Simulation summary

Compound	Space group	System	Theory	Remark	Result
SrBi3	Pm-3m	(110) surface, ending in half a plane of SrBi over 2 Bi	r2SCAN+rVV10	-	outer atoms move out from slab middle (Sr) -0.21 Å; outer atoms move out from slab middle (Bi) -0.30 Å
KLi2AsSe4	I-42m	Si on As's site, in the growth that favours it most	r2SCAN+rVV10 with HSE06 band edges	further charges may be stable	formation energy with Fermi level at valence band top (charge +1) 0.58 eV; formation energy with Fermi level at valence band top (charge 0) 0.53 eV; formation energy with Fermi level at valence band top (charge -1) 1.44 eV
tetragonal Sr6Al7O16F	I-42d	nitrogen-for-oxygen substitution, site 16e at 0.04 0.2 0.73	r2SCAN with HSE06 band edges	-	unpaired electrons (charge +1) 2; unpaired electrons (charge 0) 1; unpaired electrons (charge -1) 0.00
trigonal Li2Pt(IO3)6	P3	hydrogen interstitial defect	r2SCAN with HSE06 band edges	further charges may be stable	unpaired electrons (charge +1) 0.00; unpaired electrons (charge 0) 1; unpaired electrons (charge -1) 0.00
monoclinic BiMgVO5(10-2) surface	P21/c	O-terminated, with BiO, O, V, Mg and O beneath	r²SCAN	-	surface energy 0.67 J/m2
Na3AlP2	Ibam	(121) surface, ending in Na over Na and NaAl, from the bulk band edges	HSE06	-	electron affinity 1.40 eV
tetragonal Zr3Te(101) surface	I-4	Te-terminated, with Zr beneath	r²SCAN	-	mean surface energy 1.27 J/m²; mean tensile surface stress averaged over directions 1.9 N/m
monoclinic Ba2BiSbO6	C2/m	silicon-for-antimony substitution, in the growth that favours it most	r2SCAN with HSE06 band edges	-	formation energy with Fermi level at valence band top (charge +1) 2.36 eV; formation energy with Fermi level at valence band top (charge -1) 3.83 eV
orthorhombic CaSnO3	-	oxygen vacancy, site 8d at 0.2 0.55 0.7	r2SCAN with HSE06 band edges	-	emission width at 300 K (hole capture at charge +1) 0.62 eV
hexagonal BaPt3Au2(10-10) surface	P6/mmm	Au-terminated, with 2 Pt beneath and, on the other side, BaPt-terminated, with Au beneath	r²SCAN	-	mean surface energy 1.29 J/m²; mean tensile surface stress averaged over directions 1.5 N/m
hexagonal La3BeAlS7	P63	beryllium vacancy	r2SCAN with HSE06 band edges	further charges may be stable	transition level above valence band (+4/+2) 0.54 eV; transition level below conduction band (+4/+2) 2.47 eV; transition level above valence band (+2/0) 0.84 eV; transition level below conduction band (+2/0) 2.17 eV; transition level above valence band (0/-2) 1.16 eV; transition level below conduction band (0/-2) 1.85 eV
hexagonal SiP2O7	P63/m	O–P exchange defect, charge: 0	r²SCAN	ends as another defect, in which an exchanged atom lies far from the site that it was given	energy to exchange two nearby atoms 16.24 eV